Computed values

- orthorhombic RhP (Pnma, orthorhombic): r²SCAN volume-normalised absorption cross-section of a small spherical particle in water over 400–700 nm 9.3 μm²/μm³, volume-normalised absorption cross-section of a small spherical particle in water over 700–1350 nm 6.4 μm²/μm³